DFT results

crystal & symmetry & functional & volume [Å3/atom] \\
\hline
Ba2PbMoO6 & I4/m & CHGNet 0.3.0+D3(BJ) (machine-learned potential) & 16.3 \\